Computed values

[HSE06 (relaxed in HSE06)] a-In-Ga-Mg-O (In:Ga:Mg = 1:1:1) containing an H_i defect (remark: a learned potential made the glass; the activation energy is too high, to judge by measurements on In-Ga-Zn oxides): spread (σ) between samples of the long-range migration energy barrier from the most stable site, charge +1 = 0.30 eV